| Compound | Space group | Theory | Average distance from the Ta site to its 4 nearest neighbors [Å] |
|---|---|---|---|
| Mg4TaPN6 | Cm | DFT-r2SCAN | 1.940 |
| C4GeSi4Ta | #8 | DFT-r2SCAN | 2.150 |